[DFT (PBEsol)] Hf2MoPt (P4/mmm): θD from elastic constants = 277.6 K
[OFR2] GaAl₄Sb₂As₃ (R3m) (remark: doubtful: it includes the strain energy of another functional's geometry): E_f = -0.3 eV/atom
[hybrid DFT (HSE06)] Ta₃W₅ (P4/mmm): volume = 17 Å³ per atom
[hybrid DFT (HSE06)] Cd₂SnSiN₄ (I4̄), at the lattice parameters of Zn₂SnSiN₄: theoretical band gap = 2.2 eV
[EAM (force field)] FePd₂Cu (P4/mmm), uniaxial strain ε = +1.5% along [001]: strain energy = 0.531 meV/atom, axial stress under uniaxial loading (tensile positive) = 0.901 GPa
[DFT (LDA)] Cd₂Hg₂SSeTe₂ (Cmm2): volume = 30 Å³ per atom
[DFT (r2SCAN)] AlNbO₄ (aluminum niobate) (P2/c): Hill shear modulus = 96.29 GPa, Hill Young's modulus EH = 252.2 GPa, energy relative to the C2/m phase = 15.84 meV/atom, VRH Poisson's ratio = 0.310, isotropic aggregate VP = 8.292 km/s
[hybrid DFT (HSE06)] SnSi₂C (R3m): volume = 18 Å³ per atom
[WC] Mg₂LaZnP₃ (P6₃/mmc) (remark: doubtful: it includes the strain energy of another functional's geometry): E_f = -0.8 eV/atom
[DFT (PBEsol)] Sr₂PdCu (R3m), ε_biax = -3% in the (112̄0) plane, all other strains zero: density of states within about 0.2 eV of the Fermi energy = 0.638 states/eV per atom, mean Fermi velocity ⟨vF⟩ = 4.578 10⁵ m/s, strain energy = 11.04 meV/atom, average in-plane stress (tensile positive) = -2.014 GPa
[vdW-DF3-opt2] NbRuIrCu (Pmmm): volume = 14 Å³ per atom
[DFT (r2SCAN)] Ca6MgCd3Al2 (I4mm): density of states within about 0.4 eV of the Fermi energy = 0.559 states/eV per atom